First-principles data

| formula | system | method | remark | ⟨ε∞⟩ |
|---|---|---|---|---|
| (Gd, Nb)-codoped t-Hf0.5Zr0.5O2 (P42/nmc) with dopants on 12.5% and 12.5% of cation sites, respectively | stress-free, one quasi-random Hf12Zr12Gd4Nb4O64 cell | HSE06 | not checked against measurements; the tetragonal cell is distorted, and is tetragonal only on average | 4.62 |
| (Y, Ta)-codoped t-HfO2 (P42/nmc) with dopants on 6.25% and 6.25% of cation sites, respectively | clamped to the polar phase's (001) plane at 0% biaxial strain, in its own lowest orientation, one quasi-random Hf28Y2Ta2O64 cell | LDA | not checked against measurements; the tetragonal cell is distorted, and is tetragonal only on average | 5.18 |
| polar orthorhombic (Pca21) ZrO2 with N on 6.25% of the anion sites and compensating vacancies on 3.12% of the O sites | stress-free, Zr32O58N4 cell | r²SCAN | not checked against measurements; the polar phase is strongly distorted; a more distorted form of the stress-free polar phase is lower | 5.23 |
| tetragonal (P42/nmc) Hf0.5Zr0.5O2:Gd with Gd at a cation-site fraction of 6.25% and compensating V_O at an O-site fraction of 1.56% | clamped to the polar phase's (001) plane at -1% biaxial strain, in its own lowest orientation, one quasi-random Hf15Zr15Gd2O63 cell | r²SCAN | not checked against measurements; the tetragonal cell is distorted, and is tetragonal only on average | 4.80 |
| vacancy-compensated Yb-doped Hf0.5Zr0.5O2 (monoclinic, P21/c) with 18.8% Yb on cation sites and 4.69% vacancies on O sites | stress-free, one quasi-random Hf13Zr13Yb6O61 cell | r²SCAN | not checked against measurements | 4.48 |
| polar orthorhombic (Pca21) Hf0.5Zr0.5O2 with Gd on 12.5% of the cation sites, Ge on 6.25% of the cation sites and compensating vacancies on 3.12% of the O sites | stress-free, one quasi-random Hf13Zr13Gd4Ge2O62 cell | r²SCAN+rVV10 | not checked against measurements | 4.71 |
| Ti-doped m-ZrO2 (P21/c), 6.25 cat% Ti | stress-free, one quasi-random Zr30Ti2O64 cell | r²SCAN | not checked against measurements | 4.96 |
| tetragonal (P42/nmc) HfO2 with Al on 6.25% of the cation sites and P on 6.25% of the cation sites | stress-free, one quasi-random Hf28Al2P2O64 cell | GGA-PBEsol | not checked against measurements; the tetragonal cell is distorted, and is tetragonal only on average | 4.90 |
| vacancy-compensated Eu-doped Hf0.5Zr0.5O2 (monoclinic, P21/c) with 18.8% Eu on cation sites and 4.69% vacancies on O sites | stress-free, one quasi-random Hf13Zr13Eu6O61 cell | r²SCAN+rVV10 | not checked against measurements | 4.56 |
| (Ge, Ti) co-doped monoclinic Hf0.5Zr0.5O2 (P21/c) with 3.12% Ge and 3.12% Ti on the cation sites | stress-free, one quasi-random Hf15Zr15GeTiO64 cell | r²SCAN | not checked against measurements | 4.74 |
| monoclinic (P21/c) HfO2 with Pr on 12.5% of the cation sites and compensating vacancies on 3.12% of the O sites | stress-free, one quasi-random Hf28Pr4O62 cell | r²SCAN+rVV10 | not checked against measurements | 4.51 |
| tetragonal (P42/nmc) HfO2 with Zr on 50% of the cation sites, with the dopants filling adjacent cation planes in turn, normal to the polar phase's a axis | stress-free, Hf16Zr16O64 cell | LDA | not checked against measurements | 5.41 |
| tetragonal-phase ZrO2 with space group P42/nmc | clamped to the polar phase's (011) plane at +2% biaxial strain, in its own lowest orientation | GGA-PBEsol | not checked against measurements | 5.47 |
| tetragonal (P42/nmc) Hf0.5Zr0.5O2:Sm with Sm at a cation-site fraction of 12.5% and compensating V_O at an O-site fraction of 3.12% | stress-free, one quasi-random Hf14Zr14Sm4O62 cell | r²SCAN+rVV10 | not checked against measurements; the tetragonal cell is distorted, and is tetragonal only on average; nearer to cubic than to tetragonal | 4.84 |
| polar orthorhombic (Pca21) ZrO2 with Tb on 6.25% of the cation sites and compensating vacancies on 1.56% of the O sites | stress-free, one quasi-random Zr30Tb2O63 cell | LDA | not checked against measurements | 5.41 |
| Mo:HfO2, tetragonal P42/nmc, 6.25% cation-site substitution with 3.12% cation-site vacancies as charge compensation | stress-free, one quasi-random Hf29Mo2O64 cell | GGA-PBEsol | not checked against measurements; the tetragonal cell is distorted, and is tetragonal only on average | 5.28 |
| polar orthorhombic Hf0.5Zr0.5O2 whose cation sites are 12.5% La and 6.25% Ce, with 3.12% of the O sites vacant to compensate | stress-free, one quasi-random Hf13Zr13La4Ce2O62 cell | r²SCAN | not checked against measurements; the polar phase is strongly distorted | 4.93 |
| Al,Gd-codoped t-ZrO2 (P42/nmc) with 3.12% Al and 3.12% Gd on the cation sublattice and 1.56% of O sites vacant for charge compensation | stress-free, one quasi-random Zr30AlGdO63 cell | GGA-PBEsol | not checked against measurements | 5.47 |
| erbium-doped Hf0.5Zr0.5O2 in the polar Pca2_1 phase, Er on 6.25% of cation sites with compensating V_O on 1.56% of O sites | stress-free, one quasi-random Hf15Zr15Er2O63 cell | r²SCAN | not checked against measurements | 4.80 |
| tetragonal (P42/nmc) HfO2 with Y on 6.25% of the cation sites and compensating vacancies on 1.56% of the O sites | clamped to the polar phase's (111) plane at +3% biaxial strain, in its own lowest orientation, one quasi-random Hf30Y2O63 cell | r²SCAN+rVV10 | not checked against measurements; the tetragonal cell is distorted, and is tetragonal only on average | 4.63 |
| polar orthorhombic ZrO2 (space group Pca2_1) with 3.12% of the cations replaced by Ca and 6.25% by Nb | stress-free, one quasi-random Zr29Nb2CaO64 cell | r²SCAN+rVV10 | not checked against measurements | 5.12 |
| beryllium-doped ZrO2 in the polar Pca2_1 phase, Be on 9.38% of cation sites with compensating V_O on 4.69% of O sites | stress-free, one quasi-random Zr29Be3O61 cell | HSE06 | not checked against measurements; a more distorted form of the stress-free polar phase is lower | 4.43 |
| gadolinium and scandium co-doped monoclinic ZrO2 (P21/c) on 6.25% and 6.25% of cation sites respectively, with 3.12% of O sites vacant for charge compensation | stress-free, one quasi-random Zr28Gd2Sc2O62 cell | HSE06 | not checked against measurements | 4.39 |
| antimony-doped Hf0.5Zr0.5O2 in the polar Pca2_1 phase, Sb on 6.25% of cation sites with compensating V_O on 1.56% of O sites | stress-free, one quasi-random Hf15Zr15Sb2O63 cell | GGA-PBEsol | not checked against measurements | 5.48 |